DFT results

One Ne atom in a-Si4O5N2 (saddle point at the diffusion bottleneck in one simulation cell, ring of 7 Si + 3 N + 4 O, center 2.17 Å from the nearest unperturbed host atom, closest contact d(Ne–O) = 2.34 Å) was studied in r²SCAN+rVV10 (remark: a learned potential made the glass; the top is approximate, as no saddle converged), where its Bader charge of Ne equals -0.05 e, its largest displacement of an atom of the glass equals 0.21 Å and its strain energy of the glass equals 0.21 eV. Within r²SCAN+rVV10, the reaction HfI4 → HfI3* + I* on bare TiSi2 (C54) (001) (1.57 nm² surface unit cell) (remark: other bonds change too; the saddle may be that of another motion; the slab has a lower form) is found to have a Bader charge of the reacting Ti atom at the transition state of 1.34 e, a Bader charge of the reacting Hf atom at the transition state of 1.57 e and a Bader charge of the reacting I atom at the transition state of -0.55 e. Within harmonic transition-state theory on rev-vdW-DF2, the surface reaction COOH_ads → CO_ads + OH_ads over Rh(111) (remark: this method missed its lab check on barriers) is found to have a log10 of the forward rate constant in s⁻¹ (200 °C) of 8.4, a log10 of the forward rate constant in s⁻¹ (300 °C) of 9.3, a log10 of the forward rate constant in s⁻¹ (400 °C) of 10.0 and a log10 of the backward rate constant in s⁻¹ (300 °C, per site at unit coverages) of 3.7. solid Cu(C7H10)(tfac) (C7H10 has SMILES C=C(C)C#CCC) (crystalline molecular solid, P-1 symmetry, primitive-cell Z = 2) was studied in PBE0-D4//rev-vdW-DF2 (remark: the same calculation in rev-vdW-DF2 missed its lab check on differences between like compounds; melting and decomposition are ignored; this method overstates metal-organics' vapor pressures, on average over tenfold), where its log10 of the vapor pressure in Pa (25 °C) equals -0.3, its log10 of the vapor pressure in Pa (50 °C) equals 1.2, its log10 of the vapor pressure in Pa (100 °C) equals 3.4, its log10 of the vapor pressure in Pa (150 °C) equals 5.1 and its sublimation temperature at a vapor pressure of 1 Torr equals 343 K.